Simulation summary

ωB97M-V/C-PCM//B3LYP-D4 gives cleavage of the Si–O bond in Si(CH$_3$)$_2$(OH)-OSi(OH)$_3$, a molecular model of low-k organosilicate glass, by aqueous H$_3$PO$_4$ + H$_3$O⁺ (associative route in 1 M pre-associated etchant with 3 extra explicit solvent waters) (remark: this method missed its lab check) a Gibbs energy of the reactant complex relative to the separated reactants (25 °C) of 25.3 kJ/mol, a Gibbs energy of the first transition state relative to the separated reactants (Si-O forms, 25 °C) of 54.1 kJ/mol, a Gibbs energy of the intermediate relative to the separated reactants (adduct, 25 °C) of 39.1 kJ/mol, a Gibbs energy of the second transition state relative to the separated reactants (Si-O breaks and 2 H transfers, 25 °C) of 102.8 kJ/mol and a Gibbs energy of the product complex relative to the separated reactants (25 °C) of 28.4 kJ/mol.

r2SCAN+rVV10 predicts that ZnEt₂ on the pristine RuO$_2$(110) surface (coverage 0.85 per nm², reacted: split into ZnC2H5 (on O) and C2H5 (on O), 1 Zn-C bond opened) (remark: this method missed its lab check; the slab's magnetism is unchecked; the slab's magnetism is probably much exaggerated; other products may be lower) has a reactive adsorption energy from the gas (negative if exothermic) of -3.45 eV.

DFT (PBEsol) gives the band of the antisymmetric deformation of CH3 bonded to C (mixed with the C-O stretch of O bonded to C and Ir; 9 modes per cell) at the reacting site after the step Si-H* + Ir(acac)3 → Si-Ir(acac)2* + Hacac on H-terminated Si(100)-(2×1) (one H per dimer atom) (supercell cross-section 1.2 nm²) (remark: the product may have lower forms) a harmonic wavenumber (intensity-weighted mean) of 1394 cm-1.

DFT (r2SCAN) gives O-doped Si (Fd-3m, 3.12 at.% substitutional O, 1.5×10²¹ cm⁻³) (periodic array of neutral dopants, at the undoped r2SCAN lattice, site symmetry mm2) (remark: not checked against measurements; the host is distorted throughout the cell) a mean nearest-neighbor distance of O of 2.370 Å, a shortest nearest-neighbor distance of O of 1.689 Å, a longest nearest-neighbor distance of O of 3.052 Å, a displacement of O from the lattice site of 1.09 Å, a mean nearest-neighbor distance of the replaced atom in the undoped host of 2.357 Å and a calculated change in the band gap from the dopants' lattice strain alone of -0.035 eV.

LAK + Landauer transport gives the (41-54) twin GB in TaN (WC prototype) (remark: the same calculation in r2SCAN missed its lab check on pure metals' clean boundaries; a lower structure may exist; sensitive to the cell, as the crystal has few channels) a specific resistance of 73.7 fΩ m², a mean electron reflection probability of 65.3 % and a Landauer conductance per area of 0.008863 ×10¹⁵ S/m².

r2SCAN-D4//ωB97X-D3(BJ) predicts that the gas-phase abstraction Ru(cymene)(tmm) + CH3 → Ru(cyclo[C(CH(CH3)2)CHCHC(CH2)CHCH])(tmm) + CH4 (cymene: p-cymene, tmm: trimethylenemethane) (remark: the same calculation in ωB97M-V missed its lab check on transition metals' reaction enthalpies) has a reaction enthalpy at 298 K of -63.3 kJ/mol.

r2SCAN+rVV10 on rev-vdW-DF2 geometries gives an ordered monolayer of the thiol C10H5F17S (R-SH → RS* + ½ H2, R = 1H,1H,2H,2H-perfluorodecyl) on adsorbate-free ZrN(100) (areal density 2.73 nm⁻², 2-molecule supercell) (remark: not checked against measurements) a reaction energy per molecule (from the uncoated surface and the gas, negative if favourable) of -2.97 eV and a work function of the uncoated surface of 2.29 eV.

r2SCAN+rVV10 predicts that AlN in the flat-layer P6_3/mmc-type hexagonal structure (planarity imposed), with Ca on 25% and Sn on 25% of cation sites (no applied stress, one SQS realization with cell contents Al$_{24}$Ca$_{12}$Sn$_{12}$N$_{48}$) (remark: not checked against measurements) has a lattice constant a of 3.566 Å and a lattice constant c of 4.525 Å.

hybrid DFT (HSE06) gives a hydrogen–beryllium defect pair ($\mathrm{H_{i}}$–$\mathrm{Be_{Si}}$) in 4H-SiC (#186) (4H polytype, charge 0, spin 1/2, on the quasi-cubic site of Si, about C1 symmetry, nucleus: C with 4 Si at 1.89 to 1.92 Å, 3.03 Å from the atom with the most spin) an isotropic ¹³C hyperfine coupling a of 7.28 MHz, an axial ¹³C hyperfine coupling b (A∥ = a + 2b) of 8.46 MHz, a net spin on the atom (in its Voronoi cell) of 0.075 electrons, a net s spin on the atom (in its PAW sphere) of 0.003 electrons and a net p spin on the atom (in its PAW sphere) of 0.047 electrons.

DFT (r2SCAN) gives Al$_3$Sc (#221) (L12 structure, hydrostatic tension of 2 GPa held constant, (111)[11-2] shear, other stresses relaxed, stress and strain zeroed at the hydrostatic state) a strain normal to the plane (at 1.4% shear strain) of 0.0 %, a strain normal to the plane (at 3.5% shear strain) of 0.1 %, a strain normal to the plane (at 7% shear strain) of 0.5 %, a strain normal to the plane (at 10.5% shear strain) of 1.2 %, a strain normal to the plane (at 12.2% shear strain) of 1.7 % and a strain normal to the plane (at 14% shear strain) of 2.2 %.

r2SCAN + one-dimensional multiphonon theory with HSE06 coupling predicts that Cu on Si's site in Si2N2O (Cmc21) (net spin 2 μB at charge -1 and 1 μB at charge -2) (remark: from an extrapolated curve; other routes probably dominate; depends on where the coupling is taken; such values missed their lab check badly, and real capture can be far faster) has a direct multiphonon capture cross-section at 300 K (hole capture at charge -2) of 4.9e-20 cm².

transition-state theory on r2SCAN+rVV10 gives a single Zn atom adsorbed at an A-type, square-microfaceted step of Ir(111) (remark: this method missed its lab check on barriers) a rate per path of hopping along the step's foot (25 °C) of 63 s⁻¹, a rate per path of hopping along the step's foot (100 °C) of 9900 s⁻¹, a rate per path of hopping along the step's foot (250 °C) of 3.2e+06 s⁻¹ and a rate per path of hopping along the step's foot (400 °C) of 7.7e+07 s⁻¹.

r2SCAN+rVV10 gives a shorted capacitor of wurtzite Al0.75Y0.25N (0001) between Hf(0001) electrodes (8 cation planes thick, ordered alloy with zigzag chains of the rarer cation, hcp Hf strained to fit the film, single domain) (remark: not checked against measurements; the electrode is strained by up to 5.0%; an interface reacted) an out-of-plane zero-field polarization of the structure in the film's middle (counted from the layered hexagonal structure) of 116.8 μC/cm², an electric displacement field in the film's middle of 118.3 μC/cm² and an out-of-plane strain in the film's middle (relative to the bulk at the same in-plane lattice) of 0.1 %.

DD-PBE0 on HSE06 geometries gives substitutional rhodium on the gallium site ($\mathrm{Rh_{Ga}}$) in hexagonal GaN (charge +1, spin 1/2, about C1 symmetry, nucleus: Ga with 4 N at 1.94 to 1.99 Å, 3.24 Å from the atom with the most spin) (remark: the isotropic part lacks core polarization) an isotropic ⁶⁹Ga hyperfine coupling a of 27.5 MHz and an axial ⁶⁹Ga hyperfine coupling b (A∥ = a + 2b) of 2.56 MHz.

DFT (PBEsol) gives grain-boundary diffusion of N along the (11-23)[1-100] symmetric tilt boundary of hcp Ru (remark: the same calculation in r2SCAN missed its lab check) a migration barrier of the interstitial N (along [1-100]) of 0.75 eV and a migration barrier of the interstitial N (along [11-2-2]) of 1.07 eV.

a mean-field microkinetic model on RPBE//rev-vdW-DF2 (worse than guessing on published processes) predicts that the thermal ALD process for Mo$_5$Si$_3$ with MoOCl$_4$ as the first precursor and SiH$_2$I$_2$ as the second reactant on Si-terminated Mo$_5$Si$_3$(110) (doses: 10 Pa for 2 s then 100 Pa for 10 s, with 5 s purges) (remark: this model missed its lab check; some by-products' volatility is assumed; saturation is unsure, as dense layers rebuild the surface; etching; that may be false, as this functional puts deposition too far uphill; the amount may depend on the film's assumed reach; etching may be this functional's error) has a net Mo growth per cycle (300 °C) of -1.6 atoms/nm², a net Si growth per cycle (300 °C) of -0.96 atoms/nm², a net Mo growth per cycle (400 °C) of -9.4 atoms/nm² and a net Si growth per cycle (400 °C) of -5.6 atoms/nm².

HSE06 on r2SCAN geometries predicts that an O atom (bonded to 1 In and 2 Ga; 3.76 Å from the defect) at an O vacancy (charge +2; the missing O was bonded to 3 Ga; nearest metals Ga at 2.1 Å, Ga at 2.3 Å, Ga at 2.7 Å, Ga at 2.7 Å and Ga at 3.8 Å) in a-InGaO (In:Ga = 1:5) (remark: such values missed their lab check; a learned potential made the glass; the sign means little, as η is near 1) has a quadrupole coupling C_Q of ¹⁷O of 3.57 MHz.

rev-vdW-DF2 gives loss of SiH$_3$ from adsorbed SiH$_3$N(CH$_3$)$_2$, giving N(CH$_3$)$_2$* and SiH$_3$*, on Si-terminated Mo$_3$Si(110) already carrying 3.7 PF$_3$ per nm² (cell cross-section 1.35 nm^2) (remark: this method missed its lab check on clean surfaces' barriers; the layer rearranges into a higher form than its reference, and a lower one may exist) an activation barrier from the adsorbed reactant of 1.41 eV.

LAK on r2SCAN geometries gives an In atom (bonded to 4 O and 1 H; to 5 O without the defect; 1.84 Å from the defect) at an O vacancy holding two H (charge 0; as two H on metals; the missing O was bonded to 1 In, 1 Ga and 1 Zn; nearest metals Ga at 1.7 Å, Zn at 2.0 Å, In at 2.6 Å, Zn at 3.0 Å and In at 3.6 Å) in InGaZnO$_4$ (amorphous, low density, 5.24 g/cm³) (remark: such values missed their lab check, which had only other elements; a learned potential made the glass; includes a lasting rearrangement of the glass) a quadrupole coupling C_Q of ¹¹⁵In of -172 MHz.

DFT (r2SCAN) predicts that an O atom (of a hydroxyl; neighbours Zn at 2.00 Å (which has 4 O), Zn at 2.03 Å (3 O), Zn at 2.05 Å (4 O); H at 0.998 Å; 1.0 Å from the defect) at interstitial H (charge -1; as a hydroxyl; nearest metals Zn at 2.4 Å, Zn at 2.4 Å, Zn at 2.4 Å, Zn at 2.7 Å and Ga at 2.9 Å) in a-GaZnO (Ga:Zn = 1:2) (remark: not checked against measurements; a learned potential made the glass; it may ionize in a larger cell; metals trap two of the electrons, and in HSE06 such forms are almost never as stable as charge +1; includes a lasting rearrangement of the glass; without the cell's charged background, about 0.2 eV higher per unit of positive charge; with the core hole its sign may differ) has an initial-state O 1s binding-energy shift (relative to its element's mean in the defect-free film) of 0.51 eV and an initial-state O 1s binding-energy shift (relative to the same atom without the defect) of 0.52 eV.

hybrid DFT (HSE06) gives a vacancy–nitrogen defect pair ($\mathrm{V_{Al}}$–$\mathrm{N_{O}}$) in theta-Al$_2$O$_3$ (charge 0, spin 1, on the Al site with 4 O at a mean 1.77 Å and the O site with 3 Al at a mean 1.83 Å, about Cs symmetry, nucleus: N with 1 O at 1.27 Å and 1 Al at 2.30 Å, part of the defect and with the most spin) a net p spin on the atom (in its PAW sphere) of 0.986 electrons.

HSE06 on r2SCAN geometries predicts that an O atom (bonded to 3 Ga; to 2 Ga and 1 Zn without the defect; 2.73 Å from the defect) at interstitial H (charge -1; as H on metal; nearest metals Ga at 1.8 Å, In at 1.9 Å, Ga at 2.2 Å, Ga at 3.2 Å and Ga at 3.3 Å) in amorphous oxide with a metal composition of In:Ga:Zn = 1:4:1 (remark: such values missed their lab check; a learned potential made the glass; usually not the lowest form at this charge; includes a lasting rearrangement of the glass) has a quadrupole coupling C_Q of ¹⁷O of 5.50 MHz.

r2SCAN+rVV10 gives the m-WO$_3$(001)-supported Mo_5 cluster (bare support) (lowest-energy geometry found, no chemical reaction with the support) (remark: this method missed its lab check; an atom lies within the surface; includes the cost of raising sunken adatoms to the surface; rests on an intact structure that is metastable against reacting with the surface) a binding energy per atom against isolated adatoms (positive if bound) of -0.32 eV.

HISS + one-dimensional multiphonon theory with HSE06 coupling gives a hydrogen–silicon defect pair ($\mathrm{H_{i}}$–$\mathrm{Si_{N}}$) in β-Si$_3$N$_4$ (nitrogen site having 3 silicon neighbours, mean distance 1.74 Å, excess of spin-up over spin-down worth 0 μB at charge +2 and 1 μB at charge +1, charge +2 relaxed to a metastable form) (remark: one charge is never the lowest (negative U); the pair isn't bound at some charges; such values missed their lab check badly, and real capture can be far faster) a direct multiphonon capture cross-section at 300 K (hole capture at charge +1) of 1.2e-18 cm².

HSE06 on r2SCAN geometries gives an O atom (bonded to 1 In, 1 Ga and 1 Zn at 1.83 to 2.19 Å) in amorphous oxide with a metal composition of In:Ga:Zn = 2:1:1 (undefected host, quenched structure no. 8) (remark: such values missed their lab check; a learned potential made the glass; the sign means little, as η is near 1) a quadrupole coupling C_Q of ¹⁷O of 3.65 MHz.

r2SCAN on HSE06 geometries predicts that a sulfur–magnesium defect pair ($\mathrm{S_{O}}$–$\mathrm{Mg_{Si}}$) in low quartz (SiO$_2$) (charge -1, spin 1/2, about C1 symmetry, nucleus: S with 1 Si at 2.08 Å and 1 Mg at 2.53 Å, part of the defect and with the most spin) has a net spin on the atom (in its Voronoi cell) of 0.741 electrons.

DFT (PBEsol) gives interfacial diffusion of Y at the Rh(111)/α-quartz SiO$_2$(0001) coincidence interface with O termination (near-coincidence 13:4 cell, rotated through 13.9°, SiO$_2$ layer under -1.5% and -1.5% in-plane strain) (remark: the same calculation in r2SCAN missed its lab check; an idealized interface; metastable, as the host can rebuild around the defect; the defect probably lies lower away from the interface) a segregation energy from its most stable site in bulk Rh (negative if bound) of -4.93 eV.

HSE06 on r2SCAN+rVV10 geometries predicts that a vacuum-separated ZrO$_2$ (011) slab containing 8 cation planes and constructed from the non-centrosymmetric orthorhombic structure (space group Pca2_1) (polar c axis, 1 × (3 O → 2 N) per 38 Å² cell on each surface) (remark: not checked against measurements; the bare film is only metastable) has a change in ionisation energy from the bare film (from the bulk band edge, mean of both faces) of 0.46 eV.

r2SCAN-D4/SMD//B3LYP-D4 predicts that aqueous-phase scission of the molybdenum–oxygen bond in MoO$_2$(OH)-OMoO$_2$OH (a molecular model for MoO$_3$) by the OH⁻ ion (with 1 more explicit water and 1 M etchant, by hydrolysis) (remark: this method missed its lab check; includes the metal's uptake of water; the metal may hold too few waters; with so few waters the separated reactants lie too high, so the etchant seems too reactive; forms with a further bridge, which can be much lower, were left out) has a Gibbs energy of the reactant complex relative to the separated reactants (25 °C) of -126.0 kJ/mol, a Gibbs energy of the transition state relative to the separated reactants (Mo-O breaks, 25 °C) of -106.6 kJ/mol and a Gibbs energy of the product complex relative to the separated reactants (25 °C) of -116.7 kJ/mol.

r2SCAN on r2SCAN+rVV10 geometries gives an O atom (in OH; bonded to H, and to 2 Pd of the surface; donating an H bond to O) of reacted H2O2 (split into 2 × OH (on Pd)) on pristine palladium (111) substrate (adsorbed at a surface density of 0.95 × 10¹⁴ per cm²) (remark: other products may be lower) a Bader charge of O (ground state) of -1.01 e, a Bader charge of O (with the core hole, counting its charge) of -0.79 e and an adsorbate's gain of Bader electrons with the core hole (which overstates the charge transfer) of 0.69.

HSE06 on r2SCAN+rVV10 geometries predicts that the monoclinic P21/c phase of ZrO$_2$ with 3.12% uncompensated vacancies on the O sublattice (Zr$_{32}$O$_{62}$ cell, energetically most favorable orientation of this phase when held to the polar phase's (111) plane at +2% equibiaxial strain) (remark: not checked against measurements) has an energy relative to the polar Pca21 film of -10.0 meV per formula unit.

HISS gives N_O point defect close to the interface of amorphous Al$_2$O$_3$ on amorphous InGaZn$_4$O$_7$ (6.4 Å into the amorphous InGaZn4O7 from interface 1, at a site bonded to 1 Ga + 1 In + 2 Zn, Fermi level at the VBM of amorphous InGaZn4O7, against N2 molecules and O2 molecules) (remark: one site in one model; not checked against measurements) a formation energy (charge 0) of 4.78 eV and a formation energy (charge -1) of 6.19 eV.